Calculated properties

crystal & symmetry & case & method & remark & result \\
\hline
the aqueous oxidation of the Si-Si bond of Si(OH)3-SiH3 (a cluster model of silicon) by H2O2 & - & 3 further explicit waters, etchant at 1 mol/L, multistep oxidation & ωB97M-V/SMD//B3LYP-D4 & this method missed its lab check & ΔG(separated reactants → reactant complex) at 25 °C 20.8 kJ mol⁻¹; ΔG for forming the first intermediate, an adduct, from the separate reactants at 25 °C 73.1 kJ mol⁻¹; G_rel of intermediate 2 (adduct, 25 °C, reference: reactants at infinite separation) 55.9 kJ mol⁻¹; Gibbs energy of the third transition state relative to the separated reactants (Si-O forms, Si-Si breaks, O-O breaks and 2 H transfers, 25 °C) 104.3 kJ/mol; product-complex free energy at 25 °C, referenced to the free reactants -535.2 kJ mol⁻¹ \\
Al-substituted wurtzite Zn0.67Mg0.33O (cation-site fraction 12.5%) with compensating cation vacancies (cation-site fraction 6.25%) & - & stress-free, one quasi-random Zn23Mg16Al6O48 cell & r2SCAN+rVV10 & - & Bader charge of Zn (average) 1.28 e; Bader charge of Mg (average) 1.74 e; Bader charge of Al (average) 2.57 e; Bader charge of O (average) -1.51 e \\
gaseous SiH3(NEt2) & - & name: (diethylamino)silane & ωB97X-D3(BJ) & - & largest ∠H–Si–N 115 degrees \\
the gas-phase ion-pair formation e⁻ + SiBrI → SiBr⁺ + I⁻ + e⁻ & - & - & r2SCAN-D4//ωB97X-D3(BJ) & not checked against measurements & thermochemical threshold E_th(0 K) 7.34 eV \\
Al at the Σ7 (21-30)[0001] symmetric tilt grain boundary in hcp Ru & - & 1.64 solute atoms per nm² & RPBE & the same calculation in r2SCAN missed its lab check & most negative segregation energy among the sites, from the most stable site in bulk Ru (negative = attractive) -0.72 eV \\
wurtzite BeO & - & sulfur substitutional on oxygen (S_O) & HSE & - & d_min(S–O), q = +4 1.66 angstrom; off-center displacement of S (charge state +4) 0.74 angstrom; d_min(S–O), q = +2 1.73 angstrom; off-center displacement of S (charge state +2) 0.32 angstrom; d_min(S–Be), q = +1 1.95 angstrom; off-center displacement of S (charge state +1) 0.02 angstrom \\
tricarbonyl(2,3-dimethylbutadiene)ruthenium adsorbed on Mo(110), with half a layer of O in threefold hollows (2×1) & - & coverage 0.89 per nm², intact & rev-vdW-DF2 & not checked against measurements; at best metastable, as a reacted form is lower in r2SCAN+rVV10 & ΔE_ads (negative means binding) -1.36 eV \\
amorphous oxide of In and Zn in the atomic ratio 1:5 & - & Zn atom (bonded to 4 O; 3.59 Å from the defect) at an O vacancy holding one H (charge -1; as H on metal; the missing O was bonded to 4 Zn; nearest metals Zn at 1.8 Å, Zn at 1.9 Å, Zn at 2.2 Å, Zn at 2.8 Å and Zn at 3.4 Å) & r²SCAN & not checked against measurements; a learned potential made the glass; it may ionize in a larger cell; metals trap two of the electrons, and in HSE06 such forms are almost never as stable as charge +1; without the cell's charged background, about 0.2 eV higher per unit of positive charge; with the core hole its sign may differ & Zn 1s binding energy shift without final-state effects, relative to the Zn average in the defect-free film -0.14 eV; Zn 1s BE shift (initial state only, same atom, defective minus pristine) -0.12 eV \\
CH2CH(ads) → C2H2(ads) + H(ads) on the Ir(111) surface & - & - & harmonic transition-state theory on r2SCAN+rVV10//rev-vdW-DF2 & the same calculation in rev-vdW-DF2 missed its lab check on barriers & log10 of the rate constant of the forward reaction in s⁻¹ at 200 °C 11.8; log10 of the rate constant of the forward reaction in s⁻¹ at 300 °C 12.0; log10 of the rate constant of the forward reaction in s⁻¹ at 400 °C 12.2; log10 k_b (s⁻¹ per site, unit coverages) at 300 °C 6.7 \\
an O vacancy near the interface of amorphous Al2O3 on amorphous InGaZn4O7 & - & 2.2 Å into the amorphous InGaZn4O7 from interface 1 & r²SCAN & one site in one model; the glass itself may hold the carrier; a lower structure may be missing; the same calculation in HSE06 missed its lab check & E_t − E_v (+2/0), a-InGaZn4O7 0.98 eV \\
aqueous equilibrium [Ce(H2O)9]⁴⁺ ⇌ [Ce(OH)(H2O)7]³⁺ + H2O + H⁺ & - & - & PBE0-D3(BJ)/SMD//B3LYP-D4 with no outer waters and a literature proton hydration energy & the same calculation in ωB97M-V/SMD missed its lab check; the method's mean absolute error on like measurements is 4.1 log units & −log K_a at 25 °C -10.7 \\
one Nb atom on free-standing monolayer 1H-MoS2 with O in place of one S of the upper face & - & at the transition state for passing through & r2SCAN+rVV10 & - & nearest-neighbour Nb–Mo distance 2.52 angstrom; deformation energy of the sheet 7.73 eV \\
amorphous Si3N4 with 4.3×10¹⁴ cm⁻² NH2 and 4.3×10¹⁴ cm⁻² NH & - & reaction ethanedithiol → C2H5S2* + H* (by S-H scission, opening one of the surface's Si-N bonds; ethanedithiol = 1,2-ethanedithiol), 1.16 nm² cell & ωB97M-V//r2SCAN+rVV10 & r2SCAN+rVV10 missed its lab check on barriers; a lower path may exist; its edge-sharing tetrahedra may be unusually reactive; one patch of a glass that a learned potential made; the slab has a lower form & transition-state energy relative to the adsorbed state 0.77 eV; saddle-point energy relative to the isolated reactants -0.04 eV \\
gaseous MoF2(NH2)⁺ & - & cation of: amidodifluoromolybdenum & ωB97M-V//ωB97X-D3(BJ) & - & spin degeneracy of the electronic ground state 3 \\
Si2N2O & Cmc21 & Al on Si's site next to interstitial H, charge -1, spin 1/2, about C1 symmetry, nucleus: Si with 1 O at 1.64 Å and 3 N at 1.68 to 1.74 Å, 3.1 Å from the atom with the most spin & HSE & this charge is never the stable one; the isotropic part lacks core polarization & Fermi-contact hyperfine coupling a for silicon-29 1.28 MHz; ²⁹Si anisotropic hyperfine parameter b (with A∥ = a + 2b) -0.54 MHz \\
hydroxylated α-Al2O3(0001), with 15.3 bridging OH per nm² & - & band of the O-H stretch of hydrogen-bonded OH bonded to two Al (2 modes per cell) at the reacting site before the step O-H* + Hf(MeCp)2Me(OMe) → O-Hf(MeCp)2(OMe)* + CH4, 1.4 nm² cell & rev-vdW-DF2 & not checked against measurements & IR band intensity per simulation cell (electric field along the surface normal) 0.4 km/mol \\
Ta3Be2 & #127 & (001) top surface, current along [100], single crystal with fully diffuse surfaces & r2SCAN + a Boltzmann size-effect model & not checked against measurements; its bulk resistivity comes from a calculation that missed its lab check; the phonons aren't converged & 295 K resistivity of a square nanowire, 5 nm × 5 nm cross-section 65.0 μΩ cm; 295 K resistivity of a square nanowire, 10 nm × 10 nm cross-section 51.0 μΩ cm; 295 K resistivity of a square nanowire, 20 nm × 20 nm cross-section 44.3 μΩ cm \\
pristine Cu(111) & - & ordered monolayer of the phosphonic acid C12H11O3P (R-PO(OH)2 → RPO3H* + ½ H2, R = biphenyl-4-yl), 4.55 molecules per nm², 2 per cell & r2SCAN+rVV10 on rev-vdW-DF2 geometries & not checked against measurements & reaction energy per molecule relative to the uncoated surface and gas-phase molecules (negative = favorable) -2.21 eV; substrate work function before coating 4.96 eV \\
EI fragmentation pathway OsCl + e⁻ → Os⁺ + Cl + 2e⁻ (gas phase) & - & - & PBE0-D3(BJ)//ωB97X-D3(BJ) & not checked against measurements; includes a large, rough spin-orbit shift & thermochemical threshold E_th(0 K) 11.91 eV \\
gas-phase ion-pair formation e⁻ + SnMe3(O2CH) → SnMe2(O2CH)⁺ + CH3⁻ + e⁻ & - & - & PBE0-D3(BJ)//ωB97X-D3(BJ) & not checked against measurements & thermochemical threshold E_th(0 K) 9.11 eV \\
bare TiSi2 (001) substrate (C54 phase) & - & O atom (bonded to H and C, and to Ti of the surface) of intact adsorbed HCOOH, coverage 0.64 per nm² & RPBE ΔSCF on r2SCAN+rVV10 geometries & its lab check passed, but had no case like this; the thin slab distorts; the surface is metastable, as it has a lower form & O 1s core-level binding energy relative to E_F (calibrated against one experimental peak) 533.86 eV \\
perovskite BaTiO3 & - & (001) film at -3% biaxial strain, space group P4mm, pseudocubic axes a ≤ b & r2SCAN+rVV10 & this method missed its lab check; the cell is polar, so this may be a frozen ferroelectric's response; r2SCAN+rVV10 missed a lab check of how strain shifts anatase's soft mode & soft-mode frequency (E ∥ a) 164 cm-1; soft phonon frequency for polarization along b 164 cm-1; frequency of the c-polarised soft phonon 173 cm-1; ratio of the soft-mode dielectric strength to the ionic permittivity along a 0.91; soft-mode fraction of the ionic dielectric constant along b 0.91; relative contribution of the soft mode to the lattice dielectric constant along c 0.48 \\
Cu at the coincidence boundary between Ru (0001) and hexagonal wurtzite AlN (000-1) terminated by N & - & substituting on the most compressed Ru site, one solute atom per 0.76 nm², matched at 4:3 surface cells, rotated by 30°, AlN strained by 0.5% and 0.5% & r²SCAN & not checked against measurements; an idealized interface, with no sites tried inside the AlN & solute segregation energy, referenced to a substitutional site in bulk Ru (negative values favour segregation) 0.35 eV \\
second transition state in the aqueous cleavage of the Si-Si bond of Si(BH3⁻)(SiH3)(OH)-SiH3 (a cluster model of silicon with boron) by HF2⁻ & - & 3 further explicit waters, etchant at 1 mol/L, direct path with no adduct; at this point: 3 H transfers & B3LYP-D4/C-PCM & continuum solvation is poor at so high a charge & Si–Si distance to the leaving group 4.087 angstrom; magnitude of the imaginary vibrational frequency 1054 cm-1 \\